DFT results

## monoclinic GeSi3O8 (#5), +2.4% isotropic strain within the (001) plane
PBEsol results
hole effective mass m_h* harmonically averaged over directions: 2.279 m₀
strain energy E_s: 1.722 meV/atom
mean in-plane stress σ_∥ (positive = tensile): 1.120 GPa

## cubic LiNa3O2 (#224)
PBEsol results
remark: doubtful
hole effective mass m_h* harmonically averaged over directions: 1.410 m₀